Calculated properties

Crystal	Case	Method	Remark	Result
H-saturated Si(110) (one H per surface Si) after addition of 4.8 H/nm²	recoil ejection of H from the surface, momentum imparted along the outward normal to the topmost atom, H, held to the surface by 1 H-Si bond, 1.25 nm² surface cell at 0 K	HSE06 on r²SCAN geometries	the same calculation in r2SCAN missed its lab check on differences between elements' cohesive energies	single-point removal energy of neutral H with no geometry optimization 3.80 eV
initially clean Al(111) with 10.9 Br atoms added per nm²	recoil ejection of AlBr2 from the surface, surface-normal impulse toward the vacuum on all of AlBr₂, linked to the slab by 2 Al–Br bonds, its Al located 2.06 Å below the uppermost atom, 0.83 nm² cell at 0 K	r2SCAN	this method missed its lab check on differences between elements' cohesive energies	E_removal (neutral AlBr₂ to infinite separation, unrelaxed) 3.19 eV
hydroxylated monoclinic HfO2(001), with 7.6 bridging OH per nm², then modified (OH replaced by Br: 3.8 per nm²)	recoil ejection of HfBr from the surface, HfBr with its shared ligands kicked outward normal to the surface, its Hf bonded to 5 surface O atoms and its Br atoms making 1 bonds to surface Hf, Hf 2.60 Å under the uppermost atom, 1.06 nm², 0 K	r2SCAN	not checked against measurements	E_removal (neutral HfBr to infinite separation, unrelaxed) 21.16 eV
fluorinated α-Al₂O₃ (0001) with terminal and bridging F coverages of 5.1 and 5.1 nm⁻²	recoil ejection of Al from the surface, outward normal recoil of Al (5 Al-O, 1 Al-F surface bonds, depth 3.24 Å below the top atom), cell area 1.37 nm², 0 K	HSE06 on r²SCAN geometries	not checked against measurements	single-point removal energy of neutral Al with no geometry optimization 16.86 eV